{"formula": "CrSi2", "sg": "I4/mmm", "xc": "r2SCAN meta-GGA", "elastic constant (C11) [GPa]": 382, "elastic constant (C12) [GPa]": 127, "elastic constant (C13) [GPa]": 104, "elastic constant (C33) [GPa]": 510, "elastic constant (C44) [GPa]": 234, "elastic constant (C66) [GPa]": 200}
{"formula": "ZnCuAg₂Ba₂F₁₄", "sg": "C2/c, monoclinic", "xc": "r2SCAN meta-GGA", "elastic constant (C11) [GPa]": 86.4, "elastic constant (C12) [GPa]": 52.2, "elastic constant (C13) [GPa]": 38.1, "elastic constant (C22) [GPa]": 109, "elastic constant (C23) [GPa]": 53.0, "elastic constant (C33) [GPa]": 91.1}
{"formula": "SnMg₄Si", "sg": "P4/mmm, tetragonal", "xc": "r2SCAN meta-GGA", "elastic constant (C11) [GPa]": 109, "elastic constant (C12) [GPa]": 19.9, "elastic constant (C13) [GPa]": 24.7, "elastic constant (C33) [GPa]": 107, "elastic constant (C44) [GPa]": 43.7, "elastic constant (C66) [GPa]": 40.7}
{"formula": "InRuEr₂", "sg": "P4/mmm, tetragonal", "xc": "r2SCAN meta-GGA", "elastic constant (C11) [GPa]": 171, "elastic constant (C12) [GPa]": 42.3, "elastic constant (C13) [GPa]": 69.1, "elastic constant (C33) [GPa]": 95.2, "elastic constant (C44) [GPa]": 54.0, "elastic constant (C66) [GPa]": 42.3}
{"formula": "Sc4NiAl3", "sg": "P4/mmm", "xc": "r2SCAN meta-GGA", "elastic constant (C11) [GPa]": 127, "elastic constant (C12) [GPa]": 67.3, "elastic constant (C13) [GPa]": 79.5, "elastic constant (C33) [GPa]": 95.4, "elastic constant (C44) [GPa]": 73.8, "elastic constant (C66) [GPa]": 87.5}
{"formula": "In₃Si₂₃", "sg": "Pm3̄n, cubic", "xc": "r2SCAN meta-GGA", "elastic constant (C11) [GPa]": 150, "elastic constant (C12) [GPa]": 55.6, "elastic constant (C44) [GPa]": 55.5}
{"formula": "Ca2FeWO6", "sg": "P1", "xc": "r2SCAN+U", "elastic constant (C45) [GPa]": -13.8, "elastic constant (C46) [GPa]": -2.3, "elastic constant (C56) [GPa]": 11.9}
{"formula": "rhodonite (manganese metasilicate)", "xc": "r2SCAN+U", "elastic constant (C45) [GPa]": -5.0, "elastic constant (C46) [GPa]": -5.7, "elastic constant (C56) [GPa]": 5.0}
{"formula": "Sr2Ca3Pd2", "sg": "C2/m", "xc": "r2SCAN meta-GGA", "elastic constant (C44) [GPa]": 19.5, "elastic constant (C55) [GPa]": 10.7, "elastic constant (C66) [GPa]": 19.5, "elastic constant (C15) [GPa]": -0.5, "elastic constant (C25) [GPa]": -0.5, "elastic constant (C35) [GPa]": 7.1}
{"formula": "IrRhCa₂O₆", "sg": "C2/m, monoclinic", "xc": "r2SCAN meta-GGA", "elastic constant (C44) [GPa]": 63.0, "elastic constant (C55) [GPa]": 69.2, "elastic constant (C66) [GPa]": 95.5, "elastic constant (C15) [GPa]": 2.3, "elastic constant (C25) [GPa]": 4.1, "elastic constant (C35) [GPa]": 0.0}
{"formula": "In₃RhY₄", "sg": "P4/mmm, tetragonal", "xc": "r2SCAN meta-GGA", "elastic constant (C11) [GPa]": 97.1, "elastic constant (C12) [GPa]": 51.8, "elastic constant (C13) [GPa]": 60.7, "elastic constant (C33) [GPa]": 88.7, "elastic constant (C44) [GPa]": 42.8, "elastic constant (C66) [GPa]": 37.8}
{"formula": "Ca2(O2)F2", "sg": "C2/m", "xc": "r2SCAN meta-GGA", "elastic constant (C46) [GPa]": 4.4}
{"formula": "CuAgF₄", "sg": "C2/c, monoclinic", "xc": "r2SCAN meta-GGA", "elastic constant (C44) [GPa]": 16.2, "elastic constant (C55) [GPa]": 18.8, "elastic constant (C66) [GPa]": 25.2, "elastic constant (C15) [GPa]": 1.1, "elastic constant (C25) [GPa]": -2.4, "elastic constant (C35) [GPa]": 0.4}
{"formula": "SnInLa₂", "sg": "Amm2, orthorhombic", "xc": "r2SCAN meta-GGA", "elastic constant (C44) [GPa]": 23.6, "elastic constant (C55) [GPa]": 20.5, "elastic constant (C66) [GPa]": 57.3}
{"formula": "C14H18O12S2Zn", "sg": "P-1", "xc": "r2SCAN+rVV10", "elastic constant (C24) [GPa]": -3.1, "elastic constant (C25) [GPa]": -3.4, "elastic constant (C26) [GPa]": -2.1, "elastic constant (C34) [GPa]": -14.8, "elastic constant (C35) [GPa]": 7.4, "elastic constant (C36) [GPa]": -0.5}
{"formula": "AuCu₃Ti₄", "sg": "P4mm, tetragonal", "xc": "r2SCAN meta-GGA", "elastic constant (C11) [GPa]": 257, "elastic constant (C12) [GPa]": 63.4, "elastic constant (C13) [GPa]": 122, "elastic constant (C33) [GPa]": 210, "elastic constant (C44) [GPa]": 84.9, "elastic constant (C66) [GPa]": 37.4}
{"formula": "Ga₄Pd₂Sr₃", "sg": "C2/m, monoclinic", "xc": "r2SCAN meta-GGA", "elastic constant (C46) [GPa]": 3.8}
{"formula": "Zn₅Pd₂Sr", "sg": "Immm, orthorhombic", "xc": "r2SCAN meta-GGA", "elastic constant (C44) [GPa]": 16.0, "elastic constant (C55) [GPa]": 20.0, "elastic constant (C66) [GPa]": 25.8}
{"formula": "CH₁₀Cl₃MnNO₂", "sg": "P2₁/c, monoclinic", "xc": "r2SCAN+U+rVV10", "elastic constant (C11) [GPa]": 26.2, "elastic constant (C12) [GPa]": 13.1, "elastic constant (C13) [GPa]": 13.8, "elastic constant (C22) [GPa]": 52.3, "elastic constant (C23) [GPa]": 15.4, "elastic constant (C33) [GPa]": 31.2}
{"formula": "W₇V₅", "sg": "C2/m, monoclinic", "xc": "r2SCAN meta-GGA", "elastic constant (C44) [GPa]": 77.5, "elastic constant (C55) [GPa]": 126, "elastic constant (C66) [GPa]": 73.2, "elastic constant (C15) [GPa]": -0.1, "elastic constant (C25) [GPa]": 1.1, "elastic constant (C35) [GPa]": 1.8}
{"formula": "ZrPbTl₂S₄", "sg": "C2/c, monoclinic", "xc": "r2SCAN+rVV10", "elastic constant (C44) [GPa]": 35.4, "elastic constant (C55) [GPa]": 34.5, "elastic constant (C66) [GPa]": 22.0, "elastic constant (C15) [GPa]": -8.1, "elastic constant (C25) [GPa]": 10.4, "elastic constant (C35) [GPa]": -9.0}
{"formula": "SrAg2In5", "sg": "Immm", "xc": "r2SCAN meta-GGA", "elastic constant (C11) [GPa]": 77.9, "elastic constant (C12) [GPa]": 35.3, "elastic constant (C13) [GPa]": 30.1, "elastic constant (C22) [GPa]": 102, "elastic constant (C23) [GPa]": 43.8, "elastic constant (C33) [GPa]": 76.9}
{"formula": "LaNiO2(O2)", "sg": "P-1", "xc": "r2SCAN+U", "elastic constant (C44) [GPa]": 37.9, "elastic constant (C55) [GPa]": 55.7, "elastic constant (C66) [GPa]": 61.2, "elastic constant (C14) [GPa]": -11.9, "elastic constant (C15) [GPa]": 4.1, "elastic constant (C16) [GPa]": -8.2}
{"formula": "BaPdO3", "sg": "P63cm", "xc": "r2SCAN meta-GGA", "elastic constant (C11) [GPa]": 122, "elastic constant (C12) [GPa]": 49.4, "elastic constant (C13) [GPa]": 36.9, "elastic constant (C33) [GPa]": 212, "elastic constant (C44) [GPa]": 28.0}
{"formula": "Ni3Ti-type Pt₃Zr", "xc": "r2SCAN meta-GGA", "elastic constant (C11) [GPa]": 399, "elastic constant (C12) [GPa]": 169, "elastic constant (C13) [GPa]": 157, "elastic constant (C33) [GPa]": 409, "elastic constant (C44) [GPa]": 94.6}
{"formula": "PtPr", "sg": "Cmcm, orthorhombic", "xc": "r2SCAN meta-GGA", "elastic constant (C44) [GPa]": 38.0, "elastic constant (C55) [GPa]": 39.1, "elastic constant (C66) [GPa]": 24.1}
{"formula": "Mn₈Nb₃Zr", "sg": "Cm, monoclinic", "xc": "r2SCAN meta-GGA", "elastic constant (C44) [GPa]": 83.1, "elastic constant (C55) [GPa]": 91.2, "elastic constant (C66) [GPa]": 91.5, "elastic constant (C15) [GPa]": 7.2, "elastic constant (C25) [GPa]": -2.7, "elastic constant (C35) [GPa]": 2.6}
{"formula": "TaNbSi2As2", "sg": "P4mm", "xc": "r2SCAN meta-GGA", "elastic constant (C11) [GPa]": 303, "elastic constant (C12) [GPa]": 94.9, "elastic constant (C13) [GPa]": 88.9, "elastic constant (C33) [GPa]": 328, "elastic constant (C44) [GPa]": 86.6, "elastic constant (C66) [GPa]": 149}
{"formula": "tavorite-type LiMgSO₄F", "xc": "r2SCAN meta-GGA", "elastic constant (C44) [GPa]": 49.5, "elastic constant (C55) [GPa]": 35.2, "elastic constant (C66) [GPa]": 17.8, "elastic constant (C14) [GPa]": 11.1, "elastic constant (C15) [GPa]": -6.2, "elastic constant (C16) [GPa]": -15.7}
{"formula": "SrCaZn3", "sg": "Cmcm", "xc": "r2SCAN meta-GGA", "elastic constant (C11) [GPa]": 41.4, "elastic constant (C12) [GPa]": 27.2, "elastic constant (C13) [GPa]": 28.7, "elastic constant (C22) [GPa]": 57.6, "elastic constant (C23) [GPa]": 33.4, "elastic constant (C33) [GPa]": 64.8}
{"formula": "ZnAgF₄", "sg": "P2₁/c, monoclinic", "xc": "r2SCAN meta-GGA", "elastic constant (C44) [GPa]": 19.4, "elastic constant (C55) [GPa]": 25.2, "elastic constant (C66) [GPa]": 61.3, "elastic constant (C15) [GPa]": 15.9, "elastic constant (C25) [GPa]": 2.0, "elastic constant (C35) [GPa]": 22.0}
{"formula": "C3H9Cl3MnN2O2", "sg": "Pca21", "xc": "r2SCAN+U+rVV10", "elastic constant (C44) [GPa]": 5.7, "elastic constant (C55) [GPa]": 8.2, "elastic constant (C66) [GPa]": 4.6}